Simulation summary

bare copper(110), MoCl5 adsorbed on a full inhibitor layer of (dimethylamino)trimethylsilane (bound by SiMe3(NMe2) → SiC5H14N* + ½ H2; 1.9 per nm²), less one molecule per cell,, 1.08 nm² cell; rev-vdW-DF2//r2SCAN+rVV10 (remark: not checked against measurements; the inhibitors move aside, over an unknown barrier); non-dissociative adsorption energy (negative if bound) -4.03 eV
bare tungsten(110), (cyclopentadienyl)tris(dimethylamido)hafnium adsorbed on a full inhibitor layer of butanethiol (bound by BuSH → C4H9S* + ½ H2; 6.1 per nm²), less one molecule per cell,, 1.48 nm² cell; rev-vdW-DF2//r2SCAN+rVV10 (remark: not checked against measurements; the reference layer relaxed to a lower form); non-dissociative adsorption energy (negative if bound) -0.55 eV
amorphous SiO2 with 4.1 OH per nm², bis(ethylcyclopentadienyl)ruthenium adsorbed on a full inhibitor layer of (tert-butyl)(dimethylamino)dimethylsilane (bound by SiMe2(tBu)(NMe2) + H* → SiC6H15* + C2H7N; 2.1 per nm²), less one molecule per cell,, 1.45 nm² cell; rev-vdW-DF2//r2SCAN+rVV10 (remark: not checked against measurements; one patch of a glass that a learned potential made; the slab has a lower form); non-dissociative adsorption energy (negative if bound) -0.80 eV
a-Si3N4 with 4.3 NH2/nm² and 4.3 NH/nm², HfCl4 adsorbed on a full inhibitor layer of (3-aminopropyl)triethoxysilane (bound by APTES → SiC9H22NO3* + H*; 1.7 per nm²), less one molecule per cell,, 1.16 nm² cell; r2SCAN+rVV10 (remark: not checked against measurements; one patch of a glass that a learned potential made; the slab has a lower form); non-dissociative adsorption energy (negative if bound) -2.36 eV
bare TiN(100) surface, bis(1-dimethylamino-2-propoxo)copper adsorbed on a full inhibitor layer of aniline (bound by aniline → C6H6N* + ½ H2; 4.5 per nm²), 1.78 nm² cell; optB88-vdW//r2SCAN+rVV10 (remark: not checked against measurements; its electronic state is in doubt); non-dissociative adsorption energy (negative if bound) -0.98 eV
amorphous HfO2 with 6.7 OH per 100 Å² of surface, tetrakis(dimethylamido)hafnium adsorbed on a full inhibitor layer of HCOOH (bound by HCOOH + OH* → CHO2* + H2O; 6.7 per nm²), less one molecule per cell,, 1.19 nm² cell; optB88-vdW//r2SCAN+rVV10 (remark: not checked against measurements; one patch of a glass that a learned potential made); non-dissociative adsorption energy (negative if bound) -1.41 eV
bare molybdenum(110), MoCl5 adsorbed on a full inhibitor layer of benzoic acid (bound by PhCOOH → C7H5O2* + ½ H2; 2.0 per nm²), less one molecule per cell,, 1.54 nm² cell; r2SCAN+rVV10 (remark: not checked against measurements; the adsorbed precursor has a lower state, perhaps behind a barrier); non-dissociative adsorption energy (negative if bound) -6.78 eV
Ru(0001) with a (2×2) overlayer of 0.25 ML O in hcp hollow sites, bis(ethylcyclopentadienyl)ruthenium adsorbed on a full inhibitor layer of aniline (bound by aniline → C6H6N* + ½ H2; 4.0 per nm²), 1.76 nm² cell; rev-vdW-DF2//r2SCAN+rVV10 (remark: not checked against measurements); non-dissociative adsorption energy (negative if bound) -0.60 eV
bare cubic TaN(100), distorted, trichloro(cyclopentadienyl)hafnium adsorbed, 1.54 nm² cell; r2SCAN+rVV10 (remark: not checked against measurements; a structure isn't fully relaxed; its electronic state is in doubt; the ideal slab's distortion is peculiar to this cell); non-dissociative adsorption energy (negative if bound) -3.68 eV
amorphous MoO3 with 4.1 OH per nm² (a model of molybdenum's native oxide), carrying the product of Mo(cht)(CO)3 → Mo(cht)(CO)2* + CO, H2 adsorbed, 1.46 nm² cell; HSE06-D3(BJ)//r2SCAN+rVV10 (remark: not checked against measurements; one patch of a glass that a learned potential made; the precursor's own reaction is doubtful; the reference surface relaxed to a lower form); non-dissociative adsorption energy (negative if bound) -0.32 eV